orthorhombic AlGa2In2Sb5 (No. 44), ε_biax = +3% in the (001) plane, all other strains zero
functional: PBE+D3(BJ)
mean biaxial stress (tension positive): 2.720 GPa